Simulation summary

We ran rev-vdW-DF2 on an overlayer of Cl atoms on C49-TiSi₂(021) (Si termination, a < c < b) (simulation cell of 1.36 nm² in the surface plane) (remark: the surface itself rearranges; at best metastable in rev-vdW-DF2; may be far too high, as forms that rebuild the surface were set aside) and found that its eΦ at an adsorbate coverage of 11.1 per nm² is 5.28 eV and its Bader net charge per adsorbed species (mean) at 11.1/nm² is -0.70 e. When Nb grown pseudomorphically on clean θ-TaN(0001) with Ta termination (3 atomic layers) is calculated with r2SCAN+rVV10 (remark: the slab's magnetism may be an artefact), the work function Φ is 4.74 eV, the shortest interfacial bond length to substrate Ta is 2.85 Å, the first-layer Bader charge per atom is 0.08 e, the abs(μ_spin) per atom (Hirshfeld, top layer) is 0.00 μ_B and the d-band center (ε_d) of the topmost layer relative to E_F is 0.92 eV. We ran rev-vdW-DF2 on a layer of O(ads) on (Mo,N)-terminated β-Mo₂N(001) (simulation cell of 1.08 nm² in the surface plane) (remark: the surface itself rearranges; at best metastable in rev-vdW-DF2; the program warned about an electronic state; may be far too high, as forms that rebuild the surface were set aside) and found that its eΦ at an adsorbate coverage of 17.6 per nm² is 6.84 eV and its Bader net charge per adsorbed species (mean) at 17.6/nm² is -0.84 e. We ran rev-vdW-DF2 on C₆H₆/TiN(100), N/Ti-terminated surface (simulation cell of 1.34 nm² in the surface plane) and found that its eΦ at an adsorbate coverage of 0.7 per nm² is 2.97 eV, its Bader net charge per adsorbed species (mean) at 0.7/nm² is -0.05 e, its eΦ at an adsorbate coverage of 1.5 per nm² is 2.88 eV, its Bader net charge per adsorbed species (mean) at 1.5/nm² is -0.07 e, its eΦ at an adsorbate coverage of 2.2 per nm² is 2.87 eV and its Bader net charge per adsorbed species (mean) at 2.2/nm² is -0.08 e.